{"formula": "orthorhombic ordered Ta0.25Nb0.75Mo", "sg": "Pmmm", "xc": "GGA-PBEsol", "formation energy [eV per atom]": -0.14}
{"formula": "rhombohedral ordered Sc0.5Ga0.5N", "sg": "R3m", "xc": "TM", "remark": "doubtful: the cell isn't fully relaxed", "formation energy [eV per atom]": -1.01}
{"formula": "La2ScZn", "sg": "P4mm", "xc": "GGA-PBEsol", "formation energy [eV per atom]": -0.13}
{"formula": "In3BNSb3", "sg": "R3m", "xc": "r2SCAN+SOC", "formation energy [eV per atom]": 0.29}